Calculated properties

## LiBeAs in P4/nmm, (100) surface, 11.2 Å slab
hybrid DFT (HSE06) results
EA: 2.68 eV